a-InGaZnO4 cooled at a rate of 3 × 10¹² K/s, In atom (bonded to 6 O; 2.74 Å from the defect) at interstitial H (charge +1; as a hydroxyl; nearest metals Zn at 2.3 Å, In at 2.7 Å, In at 2.7 Å, In at 2.8 Å and Zn at 3.0 Å) by HSE06 on r2SCAN geometries (remark: such values missed their lab check, which had only other elements; a learned potential made the glass) → quadrupole coupling C_Q of ¹¹⁵In 131 MHz
gas-phase RuCl(OH) fragmenting into Ru(OH) and atomic chlorine by B2GP-PLYP-D3(BJ)//ωB97X-D3(BJ) (remark: not checked against measurements) → bond dissociation energy at 0 K 4.19 eV